First-principles data

self-trapped holes (a peroxide at charge +2) in amorphous InGaZnO4 of low density (5.53 g/cm³) was studied in HISS (remark: a learned potential made the glass; not checked against measurements, and a related check on crystals missed), where its site-to-site standard deviation of the +2/0 thermodynamic transition level (sites at the valence band edge) equals 0.23 eV and its std. dev. over VBM sites of the (+2/0) CTL above the VBM equals 0.21 eV.